First-principles data

formula, symmetry, case, functional, remark, result
(10-10)-oriented Sc3Pd2Zn3 surface, "P-62m, No. 189", 11.9 Å film, HSE06, -, vacuum work function 3.41 eV
IrRhZnGa, "F-43m, No. 216", -, PET-OMat-S (machine-learned potential), -, Voigt–Reuss–Hill shear modulus 86.44 GPa; aggregate Young's modulus Y (VRH) 226.1 GPa; elastic stiffness coefficient c11 297.1 GPa; elastic stiffness coefficient c12 145.6 GPa; elastic stiffness coefficient c44 94.41 GPa; Poisson's ratio (Voigt–Reuss–Hill average) 0.308
(100)-oriented TiPd3 surface, "I4/mmm, No. 139", 3.9 Å film, HSE06, -, D(E) averaged from about 0.2 eV below to about 0.2 eV above E_F 0.550 states/eV per atom
TlSnCl3, "R3c, No. 161", -, r2SCAN0, -, calculated largest gap near E_F 4.445 eV; calculated HOMO-LUMO energy gap ΔE_HL 4.445 eV
ZnSbTe2Cl, "C2/m, No. 12", -, PBEsol, doubtful, effective mass of electrons 0.24 mₑ
CaGe2O5, "Pbam, No. 55", "Sn_Ge defect (6-fold site), 1 in 8", r2SCAN, -, unit cell dimension a 7.354 Å; length of lattice vector b 8.356 Å; unit-cell parameter c 5.809 Å; average bond length at the dopant site (6 nearest neighbors) 2.036 Å; ΔV_atom/V_atom 2.829 %
(001)-oriented YNbSi surface, "P4/nmm, No. 129", 15.4 Å film, r2SCAN+SOC, -, vacuum work function 2.44 eV
ScTi2Co3, "P4/mmm, No. 123", "V_Sc^{×} defect, 24-atom cell", r2SCAN+rVV10, doubtful, D(E) averaged from about 0.4 eV below to about 0.4 eV above E_F 0.464 states/eV per atom; degree of spin polarisation around E_F 46.21 %; total spin magnetic moment of the cell 6.017 Bohr magnetons; maximum local spin moment 1.282 Bohr magnetons
Hf7TiTa4Fe4, "C2/m, No. 12", -, r2SCAN, -, calculated band gap E_g 0.00 eV
TaSn4Se10, "P-3m1, No. 164", "Cl_Se defect (site 2 of 5), 1 in 30", rVV10, -, energy of substitution -1.08 eV
Mo12IrNiAl2, "Pmm2, No. 25", "N_i^{×} defect, 32-atom cell, from the pure elements", PBEsol, -, defect formation enthalpy ΔH_f 0.56 eV
pyrite-type GeN2, "Pa-3, No. 205", "Re_Ge defect, 1 in 8", r2SCAN, -, unit cell dimension a 4.720 Å; average bond length at the dopant site (6 nearest neighbors) 2.071 Å; ΔV_atom/V_atom 2.719 %